First-principles data

Q: What does r2SCAN+rVV10 give for a full inhibitor layer of butylamine (bound by BuNH2 + OH* → C4H10N* + H2O) on methylated amorphous SiO<sub>2</sub> with 2.8 × 10¹⁴ Si-CH<sub>3</sub>/cm² and 1.4 × 10¹⁴ OH/cm² (SiOCH model) (1.45 nm² cell, 0.7 molecules per nm²) (remark: another form might fill its gaps; one patch of a glass that a learned potential made; the slab may have a lower form; this layer may not form)?
A: The average N-Si distance in the surface bonds is 1.68 Å, the mean Q<sub>Bader</sub> of a molecule's largest adsorbed fragment is -0.77 e and the difference in cell dipole moment, inhibited minus uninhibited surface (positive if its positive end points outward) is 0.14 e Å.